Compound	Case	Functional	Remark	Result
Ga-Zn-O in the amorphous phase (Ga:Zn at. ratio 1:5)	hydroxyl's O at interstitial H (charge +1)	r2SCAN with a full core hole	such values missed their lab check; a learned potential made the glass; some sites include a lasting rearrangement of the glass	centroid of the O K-edge absorption (over 528 to 548 eV, with 1 eV broadening, calibrated to ZnO's measured peak, mean over 28 sites) 539.48 eV; centroid of the O K-edge absorption (over 528 to 548 eV, with 1 eV broadening, calibrated to ZnO's measured peak, lowest of 28 sites) 539.10 eV; centroid of the O K-edge absorption (over 528 to 548 eV, with 1 eV broadening, calibrated to ZnO's measured peak, highest of 28 sites) 540.04 eV; scatter (1σ) of the centroid of the O K-edge absorption (over 28 sites) 0.23 eV; centroid of the O K-edge absorption (over 528 to 548 eV, with 1 eV broadening, calibrated to ZnO's measured peak, mean over the 5 sites where it's bonded to 1 Ga and 2 Zn) 539.34 eV; centroid of the O K-edge absorption (over 528 to 548 eV, with 1 eV broadening, calibrated to ZnO's measured peak, mean over the 19 sites where it's bonded to 3 Zn) 539.51 eV
amorphous In-Ga-Zn oxide (In:Ga:Zn = 5:1:6)	random O atom, defect-free	r2SCAN with a full core hole	such values missed their lab check; a learned potential made the glass	centroid of the O K-edge absorption (over 528 to 548 eV, with 1 eV broadening, calibrated to ZnO's measured peak, mean over the 10 sites where it's bonded to 3 In and 1 Zn) 538.28 eV; centroid of the O K-edge absorption (over 528 to 548 eV, with 1 eV broadening, calibrated to ZnO's measured peak, mean over the 3 sites where it's bonded to 4 In) 538.34 eV; centroid of the O K-edge absorption (over 528 to 548 eV, with 1 eV broadening, calibrated to ZnO's measured peak, mean over the 5 sites where it's bonded to 1 In, 1 Ga and 2 Zn) 538.51 eV; centroid of the O K-edge absorption (over 528 to 548 eV, with 1 eV broadening, calibrated to ZnO's measured peak, mean over the 3 sites where it's bonded to 1 In and 2 Zn) 538.42 eV; centroid of the O K-edge absorption (over 528 to 548 eV, with 1 eV broadening, calibrated to ZnO's measured peak, mean over the 7 sites where it's bonded to 1 In and 3 Zn) 538.59 eV; centroid of the O K-edge absorption (over 528 to 548 eV, with 1 eV broadening, calibrated to ZnO's measured peak, mean over the 3 sites where it's bonded to 4 Zn) 538.64 eV
underdense amorphous InGaZnO$_{4}$ of density 5.53 g/cm³	O atom (of those within 4 Å) whose 1s level changes most at an O vacancy (charge 0)	LAK with a full core hole on r2SCAN geometries	such values missed their lab check; a learned potential made the glass; some sites may ionize in a larger cell; some sites include a lasting rearrangement of the glass	centroid of the O K-edge absorption (over 528 to 548 eV, with 1 eV broadening, calibrated to ZnO's measured peak, mean over the 5 sites where it's bonded to 2 Ga and 1 Zn) 538.71 eV; centroid of the O K-edge absorption (over 528 to 548 eV, with 1 eV broadening, calibrated to ZnO's measured peak, mean over the 5 sites where it's bonded to 2 In and 1 Ga) 538.32 eV; centroid of the O K-edge absorption (over 528 to 548 eV, with 1 eV broadening, calibrated to ZnO's measured peak, mean over the 4 sites where it's bonded to 1 In and 2 Ga) 538.64 eV; centroid of the O K-edge absorption (over 528 to 548 eV, with 1 eV broadening, calibrated to ZnO's measured peak, mean over the 7 sites where it's bonded to 1 In, 1 Ga and 1 Zn) 538.58 eV; shift of the onset of the O K-edge absorption (relative to the same atom without the defect, mean over 32 sites) -0.29 eV; shift of the onset of the O K-edge absorption (relative to the same atom without the defect, lowest of 32 sites) -1.27 eV
amorphous In-Ga-Zn oxide (In:Ga:Zn = 1:1:4)	random O atom, defect-free	r2SCAN with half a core hole	such values missed their lab check; a learned potential made the glass	centroid of the O K-edge absorption (over 528 to 548 eV, with 1 eV broadening, calibrated to ZnO's measured peak, mean over 48 sites) 538.84 eV; centroid of the O K-edge absorption (over 528 to 548 eV, with 1 eV broadening, calibrated to ZnO's measured peak, lowest of 48 sites) 537.53 eV; centroid of the O K-edge absorption (over 528 to 548 eV, with 1 eV broadening, calibrated to ZnO's measured peak, highest of 48 sites) 539.37 eV; scatter (1σ) of the centroid of the O K-edge absorption (over 48 sites) 0.33 eV; centroid of the O K-edge absorption (over 528 to 548 eV, with 1 eV broadening, calibrated to ZnO's measured peak, mean over the 3 sites where it's bonded to 2 Ga and 1 Zn) 538.92 eV
non-crystalline In–Ga–Zn oxide with [In]:[Ga]:[Zn] = 1:3:2	hydroxyl's O at interstitial H (charge +1)	LAK with a full core hole on r2SCAN geometries	such values missed their lab check; a learned potential made the glass; some sites include a lasting rearrangement of the glass	centroid of the O K-edge absorption (over 528 to 548 eV, with 1 eV broadening, calibrated to ZnO's measured peak, lowest of 35 sites) 538.88 eV; centroid of the O K-edge absorption (over 528 to 548 eV, with 1 eV broadening, calibrated to ZnO's measured peak, highest of 35 sites) 540.06 eV; scatter (1σ) of the centroid of the O K-edge absorption (over 35 sites) 0.30 eV; centroid of the O K-edge absorption (over 528 to 548 eV, with 1 eV broadening, calibrated to ZnO's measured peak, mean over the 3 sites where it's bonded to 2 Ga) 539.60 eV; centroid of the O K-edge absorption (over 528 to 548 eV, with 1 eV broadening, calibrated to ZnO's measured peak, mean over the 5 sites where it's bonded to 1 Ga and 1 Zn) 539.39 eV; centroid of the O K-edge absorption (over 528 to 548 eV, with 1 eV broadening, calibrated to ZnO's measured peak, mean over the 3 sites where it's bonded to 1 Ga and 2 Zn) 539.68 eV